First-principles data

compound & system & theory & remark & result \\
\hline
(112) slab of tetragonal WSi$_{2}$ with one Ni atom substituted at the W site 1.2 Å below its Si-terminated surface & - & BEEF-vdW on rescaled rev-vdW-DF2 geometries & the same calculation in rev-vdW-DF2 missed its lab check on pure metals & substitution energy (Ni taken from ferromagnetic solid Ni, W returned to solid W) 0.68 eV; segregation energy (from the like site 5.1 Å deep, negative if this site is favored) -0.69 eV \\
complex of CoH(CO)$_{3}$ with BH$_{2}$CH$_{2}$CHCH$_{2}$ formed when Co(CH$_{2}$CHCH$_{2}$)(CO)$_{3}$ and BH$_{3}$ exchange ligands in the gas phase & singlet & PW6B95-D3(BJ)//ωB97X-D3(BJ) & not checked against measurements & enthalpy at 298 K relative to the separated reactants -63.4 kJ/mol \\
the gas-phase dissociative electron attachment e⁻ + TaCl5(NH3) → TaCl4(NH3) + Cl⁻ & - & B2GP-PLYP-D3(BJ)//ωB97X-D3(BJ) & not checked against measurements & thermochemical threshold energy at 0 K 0.35 eV \\
tetragonal (P42/nmc) ZrO2 with Ce on 12.5% of the cation sites & stress-free, one quasi-random Zr28Ce4O64 cell & HSE06 & not checked against measurements & shortest edge of the pseudocubic cell 5.116 Å; middle edge of the pseudocubic cell 5.118 Å; longest edge of the pseudocubic cell 5.234 Å \\